First-principles data

[r2SCAN] Ca3YIn4 intermetallic (Im-3m, #229): net magnetic moment = 0.00 μB per atom
[r2SCAN] hexagonal Ni3N: net magnetic moment = 0.00 μB per atom
[r²SCAN+rVV10] Cu2CdSiTe2Se2 (Fmm2, #42): net magnetic moment = 0.00 μB per atom
[r2SCAN] Sn2SeS (P2_1/m, #11): net magnetic moment = 0.00 μB per atom
[r²SCAN+rVV10] cinnabar (HgS): net magnetic moment = 0.00 μB per atom
[HSE06+D3] GeAs4S7 (P-3m1): net magnetic moment = 0.00 μB per atom
[r²SCAN+rVV10] lanthanum bismuth titanium oxide (LaBi3Ti3O12) (Pc, #7): net magnetic moment = 0.00 μB per atom
[r2SCAN] nickel indium hydride (Ni3InH) (Pm-3m, #221): net magnetic moment = 0.00 μB per atom